Computed values

| Formula | Symmetry | Case | Method | Remark | Substitution energy [eV] |
|---|---|---|---|---|---|
| tetragonal Mg2ZrPt3 | P4/mmm, No. 123 | Sc incorporated on the Zr sublattice, 1 in 4 | HSE06 | doubtful: it includes the strain energy of another functional's geometry | -0.55 |
| rock-salt aluminum nitride | - | Sb incorporated on the Al sublattice, 1 in 27 | HSE06 | doubtful: it includes the strain energy of another functional's geometry | 9.73 |
| hexagonal Ti2InN | P63/mmc, No. 194 | Fe incorporated on the Ti sublattice, 1 in 16 | HSE06 | - | 2.29 |
| C15 NbCo2 | Fd-3m | Si substituting for Co, 1 in 16 | r²SCAN+rVV10 | - | -2.26 |
| monoclinic LaBiO4 | P21/c, No. 14 | F incorporated on the O sublattice (site 4 of 4), 1 in 16 | PBEsol | - | -1.54 |
| tetragonal ZrWN | P4/nmm, No. 129 | F incorporated on the N sublattice, 1 in 8 | PBEsol | - | 1.08 |
| zircon-type bismuth orthovanadate | - | Ag incorporated on the Bi sublattice, 1 in 8 | WC | - | 5.71 |
| 3R graphite (carbon) | - | substitutional Cl impurity, 1 in 50 | rVV10 | doubtful: a reported test of magnetic order or of stability may not show what is said of it | 8.23 |